crystal & space group & theory & result \\
\hline
orthorhombic TaAg$_3$Te$_2$Se$_2$ & Cmm2, no. 35 & r2SCAN+rVV10 & rms displacement along one axis at 298 K (Ag) 0.175 Å; rms displacement along one axis at 298 K (Ta) 0.113 Å; rms displacement along one axis at 298 K (Te) 0.147 Å; rms displacement along one axis at 298 K (Se) 0.145 Å \\
beta-copper(I) tetraiodomercurate(II) & I$\bar{4}$2m, no. 121 & r2SCAN+rVV10 & rms displacement along one axis at 298 K (Cu) 0.172 Å; rms displacement along one axis at 298 K (Hg) 0.177 Å; rms displacement along one axis at 298 K (I) 0.145 Å \\
orthorhombic strontium yttrium oxide (SrY$_2$O$_4$) & Cmcm, no. 63 & r²SCAN & rms displacement along one axis at 298 K (Sr) 0.083 Å; rms displacement along one axis at 298 K (Y) 0.067 Å; rms displacement along one axis at 298 K (O) 0.081 Å \\
MgTi2O2(PO4)2 & P21/c & r²SCAN & rms displacement along one axis at 298 K (Mg) 0.079 Å; rms displacement along one axis at 298 K (Ti) 0.064 Å; rms displacement along one axis at 298 K (P) 0.062 Å; rms displacement along one axis at 298 K (O) 0.087 Å \\